First-principles data

compound & space group & system & functional & remark & result \\
\hline
Ba$_3$CaRu$_2$O$_8$Cl & #12 & close dopant pair & HSE06 hybrid DFT & - & electronic DOS in a window of about ±0.4 eV centered on the Fermi energy 0.345 states/eV per atom \\
ScHf5N5 & P-1 & P substituting for N (site 2 of 3), 1 in 15 & MS1 & - & electronic DOS in a window of about ±0.4 eV centered on the Fermi energy 0.317 states/eV per atom \\
Sn7GeSi6C2 & Pm & - & DFT (PBEsol) & - & electronic DOS in a window of about ±0.4 eV centered on the Fermi energy 0.148 states/eV per atom; mixing energy relative to Ge$_4$Si$_3$C and Sn$_4$Si$_3$C in the R3m structure -1.971 meV per atom \\
Ta$_6$AgAu$_3$ & #38 & - & DFT (PBEsol) & doubtful: it relaxed to a cell whose proportions differ from the given one's by over 8% & electronic DOS in a window of about ±0.4 eV centered on the Fermi energy 0.588 states/eV per atom; VRH shear modulus G 75.15 GPa; Hill-averaged Young's modulus 201.3 GPa; highest Gamma-point phonon wavenumber of the calculated cell 182.8 cm-1; mixing energy relative to Ta$_3$Ag$_2$ and Ta$_3$Au$_2$ in the I4/mmm structure -4.518 meV per atom; Poisson's ratio (Voigt–Reuss–Hill average) 0.339 \\
Ti$_2$InN MAX phase & - & - & r2SCAN meta-GGA & - & electronic DOS in a window of about ±0.4 eV centered on the Fermi energy 0.504 states/eV per atom \\
La$_8$Rh$_5$Co & #82 & - & HSE12 & - & electronic DOS in a window of about ±0.4 eV centered on the Fermi energy 0.417 states/eV per atom \\
Pd$_2$Ge & #157 & substitutional Au impurity at the Pd site (11-fold site), site fraction 1/18 & r2SCAN meta-GGA & - & electronic DOS in a window of about ±0.4 eV centered on the Fermi energy 0.192 states/eV per atom \\
D024 TiPt$_3$ & #194 & substitutional Li impurity at the Pt site (site 2 of 2), site fraction 1/24 & DFT (PBEsol) & - & electronic DOS in a window of about ±0.4 eV centered on the Fermi energy 0.545 states/eV per atom \\
Nb$_2$MoSe$_4$Te$_2$ & #156 & - & DFT-LDA & - & electronic DOS in a window of about ±0.4 eV centered on the Fermi energy 0.673 states/eV per atom \\
BaRhSbF & #129 & - & DFT-LDA & - & electronic DOS in a window of about ±0.4 eV centered on the Fermi energy 0.463 states/eV per atom \\
SrCa4Ag2 & P21/m & - & DFT (PBEsol) & - & electronic DOS in a window of about ±0.4 eV centered on the Fermi energy 0.861 states/eV per atom; VRH shear modulus G 10.92 GPa; Hill-averaged Young's modulus 28.62 GPa; Poisson's ratio (Voigt–Reuss–Hill average) 0.311; longitudinal wave velocity of the polycrystalline aggregate 3.443 km/s; transverse sound velocity v$_t$ of the polycrystalline aggregate 1.804 km/s \\
Ba3Ti2MoO9 & P-3m1 & neutral O vacancy (next to 1 Mo and 1 Ti), 30-atom cell & DFT (PBEsol) & - & electronic DOS in a window of about ±0.4 eV centered on the Fermi energy 0.383 states/eV per atom \\